* Mg4PdAl (I422, #97): DFT-r2SCAN average QTAIM atomic volume of Mg 10.3 Å³, average QTAIM atomic volume of Pd 42.2 Å³, average QTAIM atomic volume of Al 33.8 Å³
* Ti2Rh3Ga (P-3m1): DFT-r2SCAN average QTAIM atomic volume of Ti 9.3 Å³, average QTAIM atomic volume of Rh 18.4 Å³, average QTAIM atomic volume of Ga 11.9 Å³
* HfCr2 (Cmcm, #63): DFT-r2SCAN average QTAIM atomic volume of Hf 15.6 Å³, average QTAIM atomic volume of Cr 15.8 Å³
* TiTaV2O6 (P1): r²SCAN+U average QTAIM atomic volume of Ti 8.3 Å³, average QTAIM atomic volume of Ta 9.2 Å³, average QTAIM atomic volume of V 9.5 Å³, average QTAIM atomic volume of O 12.3 Å³
* Ag4Au3Ga2 (C2/m, #12): DFT-r2SCAN average QTAIM atomic volume of Ag 16.3 Å³, average QTAIM atomic volume of Au 20.1 Å³, average QTAIM atomic volume of Ga 13.8 Å³
* MgTa4Rh5 (P4/mmm, #123): DFT-r2SCAN average QTAIM atomic volume of Mg 5.2 Å³, average QTAIM atomic volume of Ta 13.7 Å³, average QTAIM atomic volume of Rh 19.0 Å³
* Au7InGe2 (I4/mmm, #139): DFT-r2SCAN average QTAIM atomic volume of Au 21.0 Å³, average QTAIM atomic volume of In 15.6 Å³, average QTAIM atomic volume of Ge 13.9 Å³
* C9H10CoO9 (P-1): r²SCAN+U+rVV10 average QTAIM atomic volume of Co 9.2 Å³, average QTAIM atomic volume of H 3.1 Å³, average QTAIM atomic volume of C 8.5 Å³, average QTAIM atomic volume of O 16.5 Å³
* Ho2Ru2O7 (Fd-3m, #227): DFT-r2SCAN average QTAIM atomic volume of Ho 12.6 Å³, average QTAIM atomic volume of Ru 11.1 Å³, average QTAIM atomic volume of O 11.7 Å³
* Mg12PtIn3 (P4/mmm, #123): DFT-r2SCAN average QTAIM atomic volume of Mg 9.8 Å³, average QTAIM atomic volume of Pt 58.6 Å³, average QTAIM atomic volume of In 53.2 Å³
* CdSiAsP (Cc): DFT-r2SCAN average QTAIM atomic volume of Cd 21.6 Å³, average QTAIM atomic volume of Si 11.1 Å³, average QTAIM atomic volume of As 29.4 Å³, average QTAIM atomic volume of P 28.1 Å³
* calcium zinc oxysulfide (P63mc, #186): DFT-r2SCAN average QTAIM atomic volume of Ca 12.8 Å³, average QTAIM atomic volume of Zn 12.4 Å³, average QTAIM atomic volume of O 17.2 Å³, average QTAIM atomic volume of S 26.6 Å³
* Sc2PdZn (P4/mmm, #123): DFT-r2SCAN average QTAIM atomic volume of Sc 11.5 Å³, average QTAIM atomic volume of Pd 26.8 Å³, average QTAIM atomic volume of Zn 22.6 Å³
* Sn4Te3Se (P2/c, #13): r²SCAN+rVV10 average QTAIM atomic volume of Sn 25.3 Å³, average QTAIM atomic volume of Te 37.1 Å³, average QTAIM atomic volume of Se 31.2 Å³
* TaNb6Ru5 (Cmmm, #65): DFT-r2SCAN average QTAIM atomic volume of Ta 16.7 Å³, average QTAIM atomic volume of Nb 13.8 Å³, average QTAIM atomic volume of Ru 18.7 Å³
* Ti3InN (Cmcm): DFT-r2SCAN average QTAIM atomic volume of Ti 11.9 Å³, average QTAIM atomic volume of In 27.3 Å³, average QTAIM atomic volume of N 11.9 Å³